First-principles data

Calculations on one additional F atom incorporated in an amorphous Ti<sub>42</sub>Si<sub>8</sub>N<sub>50</sub> matrix (mean over cells, most stable site half filled in equilibrium with ideal F2 gas) with r²SCAN (remark: not checked against measurements; a most stable site has a host atom moved to another place, and a lower one may have been missed; a learned potential made the glass) yield a log10 of the gas pressure in bar (25 °C) of -157.8, a log10 of the gas pressure in bar (100 °C) of -124.4 and a log10 of the gas pressure in bar (400 °C) of -65.3.

Calculations on substitutional Hg on the Mg site in MgO (net spin 1 μB at charge +1 and 0 μB at charge 0) with DD-r2SCAN yield a mass-weighted displacement ΔQ between the charge states (+1/0) of 1.33 amu^½ Å and a largest displacement of an atom between the charge states (+1/0) of 0.12 Å.

Calculations on substitutional Si on the La site adjacent to substitutional Y on the La site in hexagonal La<sub>2</sub>O<sub>3</sub> (space group P-3m1, no. 164) (charge +1, C1 but nearly Cs symmetry, local vibrational mode: the 3rd highest of 4, mainly a stretch of O-Si) with RPBE at r2SCAN's lattice (remark: its lab check passed, but had no case like this) yield a harmonic wavenumber of 783 cm-1.

With r2SCAN molecular dynamics, we obtain for the recoil ejection of Cl from the surface of (0001)-oriented ruthenium with 15.9 × 10¹⁴ chlorine atoms/cm² added to its bare surface (kick along the outward normal to the Cl atom, which has 1 Cl-Ru bond to the surface and is outermost, 0.76 nm² cell at 0 K, one trajectory after a recoil of 3.496 eV) a kinetic energy of the Cl along the normal (at 174.78 fs) of 0.25 eV.

With GGA-PBEsol, we obtain for diffusion of the pair of substitutional Sb and a vacancy on Si sites along the (110) twin boundary in MnP-type NiSi (remark: not checked against measurements) a segregation energy from the same defect in bulk NiSi (negative if bound) of -0.94 eV.

Calculations on the reaction SiCl2N(CH3)2* → N(CH3)2* + SiCl2* on Si/Ti-terminated Ti5Si3(0001) with optB88-vdW//rev-vdW-DF2 (remark: the same calculation in rev-vdW-DF2 missed its lab check; the program warned about an electronic state) yield an activation barrier from the adsorbed reactant of 1.35 eV.

Calculations on the reaction Hf* + 4 F* + 2 SiH4(g) → Hf vacancy + HfH2F2(g) + 2 SiH3F(g) at a top Hf atom (originally bonded to 6 F) on a-HfOF<sub>2</sub> (1.39 nm² cell) with RPBE//r2SCAN+rVV10 (remark: r2SCAN+rVV10 missed its lab check on which materials etch; one site of one small amorphous model) yield an overall reaction energy per atom removed of 2.98 eV.

With CCSD(T) with measured sublimation enthalpies, we obtain for the reaction Ir(CH2CHCH2)(CO)3(g) + 6 N2O(g) → Ir(s) + 3 CO2(g) + 3 CO(g) + 5/2 H2(g) + 6 N2(g) a reaction enthalpy at 298 K of -16.97 eV.